When rhombohedral indium aluminum oxide InAlO3 in R3c ((0001) in-plane biaxial strain of -0.5%) is calculated with GGA-PBEsol, the lowest optical-branch frequency at the BZ center (negative for an imaginary mode) is 145.8 cm⁻¹, the average high-frequency dielectric constant is 4.236, the static refractive index n(0) averaged over directions is 2.058 and the birefringence (n_e − n_o) is -0.063.